First-principles data

Ag2ZnP2O7 in P42/mnm, tetragonal (gap: own, wavelength: 486, thickness: 500) was studied in r2SCAN with independent particles and r2SCAN's gap, at 486 nm, where its refractive index at 486 nm, if that lies below the direct gap equals 1.82 and its birefringence at 486 nm, if that lies below the direct gap equals 0.017.